HSE gives CsRbNa2ZrTiO6 (Amm2) a longitudinal speed of sound in a polycrystal of 4.498 km/s, a transverse speed of sound in a polycrystal of 2.341 km/s and an elastic Debye temperature of 306.4 K.
MACE-MPA-0 (machine-learned potential) gives TaTiCN (Pmn2_1, #31) a shear modulus (Hill average) of 164.4 GPa, a Young's modulus (Hill average) of 414.5 GPa, a Poisson's ratio (Hill average) of 0.261, a longitudinal speed of sound in a polycrystal of 7.026 km/s, a transverse speed of sound in a polycrystal of 3.997 km/s and an elastic Debye temperature of 608.3 K.
HSE predicts that TiV2MoS6 (R3) has a density of states within about 0.2 eV of the Fermi level of 0.368 states/eV per atom.
AM05 predicts that Ca4ZnCuO6 (C2/m, #12) has a net magnetic moment of 0.08 μB per atom.
PET-OMat-S (machine-learned potential) gives Al3As2Sb (Imm2) (+1.5% biaxial strain in the (010) plane) a volume of 26.2 Å³ per atom.
PET-MAD-S 1.6 (machine-learned potential) gives Rb2Sr2AsSb (P4mm) a formation energy of -0.98 eV per atom.
r²SCAN gives GaAl3As4 (P-43m, #215) (-3% equibiaxial strain in (001)) (remark: without LO-TO splitting) a highest zone-center phonon frequency of 401 cm⁻¹.
r²SCAN predicts that Cd3Ga3Bi3SeS2 (Cm, #8) has a lattice constant a of 7.563 Å, a lattice constant b of 13.10 Å, a lattice constant c of 7.509 Å, a density of 6.237 g/cm³, a mean distance to the nearest neighbour of 2.523 Å and a β of the conventional cell of 109.6 °.
GGA-PBEsol predicts that Y2Sc3In2N7 (R3m, #160) (-4.5% (0001) biaxial strain, out-of-plane dimension fixed) has a lowest optical phonon at the zone centre (negative if imaginary) of 72.01 cm⁻¹.
PET-OMat-S (machine-learned potential) predicts that Li2AlGaI8 (C2, #5) has a volume of 44.9 Å³ per atom.
WC gives CaLuZn (I4mm, #107) a volume of 25.3 Å³ per atom.
r²SCAN gives InYAl4 (P-3m1, #164) a density of states within about 0.4 eV of the Fermi level of 0.468 states/eV per atom.